DFT results

BaBAsO5 (P3121); r²SCAN; energy spacing of the two uppermost valence bands: 0.52 eV
TbYH2I4 (P-6m2); r2SCAN+rVV10; energy spacing of the two uppermost valence bands: 0.23 eV
Sr2BiVO6 (Cmc2_1); r²SCAN; energy spacing of the two uppermost valence bands: 0.50 eV
RbTlSbF5 (Cmcm); r²SCAN; energy spacing of the two uppermost valence bands: 0.06 eV
C16H14N2O4S (P-1); r2SCAN+rVV10; energy spacing of the two uppermost valence bands: 0.00 eV
BaHgZnF6 (P312); r²SCAN; energy spacing of the two uppermost valence bands: 0.00 eV
KCd2P3O10 (P21/m); r²SCAN; energy spacing of the two uppermost valence bands: 0.00 eV
C9H11CdClN6O (P-1); r2SCAN+rVV10; energy spacing of the two uppermost valence bands: 0.09 eV
CaSn2O4 (Imma); r²SCAN; energy spacing of the two uppermost valence bands: 0.65 eV
Cu3ScTe3 (R-3); r²SCAN; energy spacing of the two uppermost valence bands: 0.00 eV
AgBSe2 (C2/c); r²SCAN; energy spacing of the two uppermost valence bands: 1.04 eV
MgAl(HPO4)(PO4)·2H2O (P2_1); r²SCAN; energy spacing of the two uppermost valence bands: 0.00 eV
C14H12BNO8 (P-1); r2SCAN+rVV10; energy spacing of the two uppermost valence bands: 0.02 eV
CsBr2F (P4/mmm); r2SCAN+rVV10; energy spacing of the two uppermost valence bands: 0.00 eV
NH4CuWSe4 (P1); r2SCAN+rVV10; energy spacing of the two uppermost valence bands: 0.23 eV
Dy2OS2 (P2_1/c); r²SCAN; energy spacing of the two uppermost valence bands: 0.11 eV